Q: What does SCAN+rVV10 give for KNaCdTe2 [I-4m2, no. 119]?
A: The theoretical smallest direct gap is 1.335 eV.

Task: estimate the HSE result for Mg6SeTe5 [R3, no. 146] (+3% (10-10) biaxial strain).
Answer: lowest optical phonon at the zone centre (negative if imaginary) 44.65 cm⁻¹

Task: estimate the r²SCAN+SOC result for AlSnCu [Ima2, no. 46].
Answer: formation energy 0.1 eV per atom

Q: What does Stillinger-Weber (force field) give for CdZn2SeTe2 [Imm2, no. 44]?
A: The highest zone-centre vibration of the computed cell is 300.8 cm⁻¹.